## monoclinic HfO$_2$, substitutional nitrogen on the oxygen site paired with substitutional nitrogen on the oxygen site (NO–NO), at O sites with 4 Hf neighbors (average 2.20 Å) and 4 Hf neighbors (average 2.20 Å), spin moment 0 μB in the 0 charge state and 1 μB in the -1 charge state, with the 0 charge state in a metastable structure
HISS results
remark: one charge is never the lowest (negative U); a lower electronic state was found; the carrier changes its orbital on the way; such barriers missed their lab check, and real ones can be far lower
E$_b$ (Marcus), electron capture, q = 0: 0.00 eV

## Al(CH$_3$CH(CH$_2$)CH$_3$)3F adsorbed at the Al termination of D0₂₃ ZrAl$_3$(110)
RPBE//rev-vdW-DF2 results
remark: the same calculation in rev-vdW-DF2 missed its lab check
formation energy taking Al(s), CH$_4$(g), HF(g) and H$_2$(g) as the reference states: 7.91 eV

## ZrN (Fm-3m), (111)[-1-12] shear loading, all other σ$_{ij}$ = 0
DFT (r2SCAN) results
remark: past the first instability in r2SCAN
relative volume change at 21% shear strain: 2.8 %
relative volume change at 22.8% shear strain: 3.5 %
relative volume change at 24.5% shear strain: 4.1 %
relative volume change at 26.2% shear strain: 4.8 %
relative volume change at 28% shear strain: 5.7 %

## reaction Ru(CH2CHCH2)2(cod)* + H* → Ru(CH2CHCH2)(cod)* + CH3CHCH2* on Ru(0001) precovered with 10.1 H per nm², 1.59 nm² cell, cod: 1,5-cyclooctadiene
optB88-vdW//rev-vdW-DF2 results
remark: the same calculation in rev-vdW-DF2 missed its lab check on clean surfaces' barriers; the search may have missed a lower arrangement of the layer; only an estimate, as no saddle converged; the clean surface's cell may differ in width
transition-state energy relative to that on the clean surface, both referenced to the gas phase: 0.28 eV